DFT results

LAK with a full core hole on r²SCAN geometries run on a-InGaZnO4, O atom (neighbours Ga at 1.80 Å (which has 4 O), Ga at 1.92 Å (5 O), In at 2.05 Å (6 O); 3.41 Å from the defect) at an O vacancy (charge +2; the missing O was bonded to 2 Ga and 1 Zn; nearest metals Ga at 2.3 Å, Zn at 2.6 Å, Ga at 3.0 Å, Ga at 3.4 Å and Zn at 3.4 Å) (remark: such values missed their lab check; a learned potential made the glass) finished: E_onset(with defect) − E_onset(without defect) for the same atom's O K-edge absorption = -0.16 eV, defect-induced shift of the same atom's O K-edge absorption centroid = 0.02 eV